First-principles data

B3LYP-D4/C-PCM predicts that the third transition state in the aqueous cleavage of the Hf-O bond of HfF3-OSi(OH)3 (a cluster model of a silicate of Hf) by HCl (3 further explicit waters, etchant at 1 mol/L, its parts already together, a path on which the metal first binds the new group; at this point: Hf-O breaks) has a Hf-O distance (bond to the leaving group) of 2.892 Å and a magnitude of the imaginary frequency of 90 cm-1. B3LYP-D4/C-PCM predicts that the third transition state in the aqueous cleavage of the Hf-O bond of Hf(OH)F2-OHf(OH)3 (a cluster model of HfO2) by HF2⁻ (3 further explicit waters, etchant at 1 mol/L, a path on which the metal first binds the new group; at this point: Hf-O breaks) has a Hf-O distance (bond to the leaving group) of 2.831 Å and a magnitude of the imaginary frequency of 96 cm-1. B3LYP-D4/C-PCM gives the second intermediate in the aqueous cleavage of the Hf-O bond of Hf(OH)3-OHf(OH)3 (a cluster model of HfO2) by H3PO4 (1 further explicit water, etchant at 1 mol/L, a path on which the metal first binds the new group; at this point: with the bond whole and a new group other than water on the metal) a Hf-O distance (bond to the leaving group) of 2.248 Å. B3LYP-D4/C-PCM gives the first transition state in the aqueous cleavage of the Hf-O bond of Hf(OH)F2-OHf(OH)3 (a cluster model of HfO2) by H3PO4 (3 further explicit waters, etchant at 1 mol/L, a path on which the metal first binds the new group; at this point: Hf-O forms) a Hf-O distance (bond to the leaving group) of 2.087 Å, a magnitude of the imaginary frequency of 78 cm-1, a Hf-O distance (forming bond) of 3.506 Å and an angle between the forming bond and the bond to the leaving group of 68 degrees.